Simulation summary

formula; space group; system; functional; remark; result
La2PtAu3Al4; P-4m2; neutral antisite gold on the lanthanum sublattice, 30-atom cell; HSE06; -; density of states within about 0.4 eV of the Fermi level 0.408 states/eV per atom
TaCo2Te3; P2_1/m; -; SOGGA; -; "density of states within about 0.4 eV of the Fermi level 0.772 states/eV per atom; spin polarisation near the Fermi level -35.28 %; largest spin moment on one atom 1.257 μB"
ZrTe2; P63mc; As substituting for Te (site 2 of 2), 1 in 16; r²SCAN+D3(BJ); doubtful: the average over energy may be far from the value at the Fermi level itself, and can even change the other way; density of states within about 0.4 eV of the Fermi level 0.237 states/eV per atom
LiZr3; I4/mmm; -; HISS; -; density of states within about 0.4 eV of the Fermi level 0.909 states/eV per atom
Pd3AuBi6Sb2; R-3; zinc atom occupying a gold lattice site, 1 in 4; AM05; -; density of states within about 0.4 eV of the Fermi level 0.464 states/eV per atom
TaS2; R-3m; Ge substituting for S (site 1 of 2), 25% Ge; HISS; -; density of states within about 0.4 eV of the Fermi level 0.356 states/eV per atom
WRuNi2; P4/mmm; -; HSE06; -; density of states within about 0.4 eV of the Fermi level 0.511 states/eV per atom
Pd9Au2Ag; P4/mmm; indium atom occupying a gold lattice site, 1 in 4; r2SCAN; -; density of states within about 0.4 eV of the Fermi level 0.958 states/eV per atom
Rh3Ge2; P-3m1; neutral H interstitial, 30-atom cell; SG4; -; density of states within about 0.4 eV of the Fermi level 0.275 states/eV per atom
MoSi2C3; P6_3mc; neutral interstitial copper atom, 48-atom cell; v2-sregTM; -; density of states within about 0.4 eV of the Fermi level 0.336 states/eV per atom
WTi2C2Si; P6_3/mmc; -; AM05; -; density of states within about 0.4 eV of the Fermi level 0.472 states/eV per atom
CdSnBi2; I-42d; neutral vacant tin site, 32-atom cell; HSE06; -; density of states within about 0.4 eV of the Fermi level 0.398 states/eV per atom
Mn3Ge; P63/mmc; Ag substituting for Ge, 25% Ag; HSE06; -; "density of states within about 0.4 eV of the Fermi level 0.428 states/eV per atom; spin polarisation near the Fermi level -43.21 %; net spin moment of the cell 51.6 μB; largest spin moment on one atom 4.372 μB"
Y2LuSc3Pd6; Immm; -; HSE06; -; "density of states within about 0.4 eV of the Fermi level 0.509 states/eV per atom; energy of mixing from YScPd2 and LuScPd2 in the Fm-3m structure 0.451 meV/atom"
MgAg2AsS4; I-4; -; PBEsol; -; density of states within about 0.4 eV of the Fermi level 0.307 states/eV per atom
Pd5AgSi; P4/mmm; magnesium atom occupying a silver lattice site, 1 in 4; MS1; -; density of states within about 0.4 eV of the Fermi level 0.591 states/eV per atom
Sr4BiP2; I-42d; Si substituting for Bi, 1 in 4; HSE06; -; density of states within about 0.4 eV of the Fermi level 0.595 states/eV per atom
MoPtNi4; F-43m; zinc atom occupying a nickel lattice site, 1 in 16; PBEsol; -; density of states within about 0.4 eV of the Fermi level 0.999 states/eV per atom
IrAu2Zn5; C2/m; neutral vacant zinc site (next to 4 Ir and 8 Zn), 32-atom cell; PBEsol; -; density of states within about 0.4 eV of the Fermi level 0.277 states/eV per atom
TiPt5P; P4/mmm; neutral Ti vacancy, 28-atom cell; r2SCAN; doubtful; density of states within about 0.4 eV of the Fermi level 0.315 states/eV per atom
Ba3Sr2Sb3; P63/mcm; -; r²SCAN+D3(BJ); -; density of states within about 0.4 eV of the Fermi level 0.370 states/eV per atom
Ba2Ir4CuSb3; P-4m2; -; r2SCAN; -; density of states within about 0.4 eV of the Fermi level 0.572 states/eV per atom
VTi3C3N; R3m; neutral vacant carbon site (site 1 of 3), 32-atom cell; HSE06; -; density of states within about 0.4 eV of the Fermi level 0.262 states/eV per atom
PuAl3; R-3m; -; PBEsol; not the ground state; "density of states within about 0.4 eV of the Fermi level 1.671 states/eV per atom; spin polarisation near the Fermi level 72.41 %; largest spin moment on one atom 4.802 μB"
Zr2Co2Al; P4/mbm; -; r²SCAN+rVV10; -; density of states within about 0.4 eV of the Fermi level 0.933 states/eV per atom
WMoRu6; P-3m1; neutral Mo-on-Ru antisite (next to 3 Mo, 8 Ru and 1 W), 48-atom cell; HSE06; -; density of states within about 0.4 eV of the Fermi level 0.779 states/eV per atom
Mo2Co2IrSi4; Cm; -; PBEsol; -; "density of states within about 0.4 eV of the Fermi level 0.597 states/eV per atom; energy of mixing from Mo2Co3Si4 and Mo2Ir3Si4 in the Imm2 structure 23.29 meV/atom"
V3PdN; R-3m; -; HSE12s; -; density of states within about 0.4 eV of the Fermi level 0.664 states/eV per atom
ScRu2P2; I4/mmm; neutral Ar interstitial, 25-atom cell; optB86b-vdW; -; density of states within about 0.4 eV of the Fermi level 0.392 states/eV per atom
V2Mn3Ru3; R3m; neutral vacant manganese site (next to 1 Mn, 7 Ru and 6 V), 32-atom cell; PBEsol; doubtful; "density of states within about 0.4 eV of the Fermi level 0.888 states/eV per atom; spin polarisation near the Fermi level 48.63 %; net spin moment of the cell 20.71 μB; largest spin moment on one atom 2.962 μB"
ordered Si2.5Ge0.5C2; Imm2; -; MS2; -; density of states within about 0.4 eV of the Fermi level 0.082 states/eV per atom
Hf2CoAl8; P4/mmm; neutral Al vacancy (site 3 of 3), 33-atom cell; HSE12; -; density of states within about 0.4 eV of the Fermi level 0.272 states/eV per atom